{"compound": "Mg4TaNb3N8", "space_group": "R-3m", "method": "r²SCAN", "width of hyperbolic range [eV]": 0.80, "mean interband ε2 from 800 to 2500 nm": 0.54}
{"compound": "La3Pd4Al7", "space_group": "C2/m", "method": "r²SCAN", "width of hyperbolic range [eV]": 0.00, "mean interband ε2 from 800 to 2500 nm": 47}